First-principles data

formula & space group & case & theory & remark & result \\
\hline
ordered In₀.₅Sc₀.₅N & Cm, monoclinic & at the lattice parameters of InGaN₂ & PET-OMAD-S (machine-learned potential) & - & G_H 27.82 GPa; Hill-averaged Young's modulus 79.88 GPa \\
PtPdNi2Ge4 & Pm & +3% shear strain between [100] and [010] & DFT (LDA) & - & density of electronic states g(E) within roughly 0.2 eV on either side of the Fermi level 0.352 states/eV per atom; E_strain 4.062 meV per atom; shear stress 3.054 GPa \\
Na₄SrSe₂I₂ & P4/mmm, tetragonal & - & PET-OMat-S (machine-learned potential) & - & formation enthalpy -1.29 eV per atom \\
ordered Ga₀.₅Al₀.₅N & P4/mmm, tetragonal & - & DFT-r2SCAN & - & formation enthalpy -0.78 eV per atom \\
Nb₃AsP₂ & Cm, monoclinic & Cm ordered phase, 25% dissimilar pairs & revTPSS & doubtful: it includes the strain energy of another functional's geometry & relative energy vs. the Cm ordering with 42% heteroatomic pairs -3.643 meV per atom \\
La₃ScAg₄ & Im3̄m, cubic & - & PET-OMat-S (machine-learned potential) & - & bulk modulus 54 GPa \\
LaYTe₆ & Amm2, orthorhombic & (001) plane strained biaxially by +2.4% & PBE+D3(BJ) & - & cell volume per atom 30.8 Å³/atom \\
BeZnSeTe & P3m1, trigonal & (0001) plane strained biaxially by +3% & DFT-PBEsol & - & CBM effective mass 0.24 m₀ \\
W₂AuAl₅ & P4/mmm, tetragonal & - & DFT (LDA) & doubtful & density of electronic states g(E) within roughly 0.2 eV on either side of the Fermi level 0.219 states/eV per atom \\
FeNi₃B₃ & Cc, monoclinic & - & DFT-PBE & - & shortest bond length from Fe to its first coordination sphere 2.039 Å; maximum first-shell Fe–neighbour separation r_max 2.154 Å \\
AlInGa₂Sb₄ & P4̄m2, tetragonal & - & PET-MAD-S 1.6 (machine-learned potential) & - & cell volume per atom 30.5 Å³/atom \\
Ga₃PAs₂ & P6₃mc, hexagonal & - & HSE06@PBE & - & calculated E_g 1.50 eV \\
CoNiSi2Sb2 & R3m & on the lattice of CoNiSi2As2 & DFT-PBE & - & density of electronic states g(E) within roughly 0.2 eV on either side of the Fermi level 0.415 states/eV per atom \\
AgAuCd2Bi2 & R3m & +0.5% biaxial strain in the (0001) plane & DFT-PBE & - & strain along the (0001) plane normal -0.655 % \\
In₂AuSn & P3m1, trigonal & - & SCAN & - & density of electronic states g(E) within roughly 0.2 eV on either side of the Fermi level 0.454 states/eV per atom \\
Ag2GeO2 & C2/c & - & DFT-PBE & - & cell volume per atom 16.6 Å³/atom \\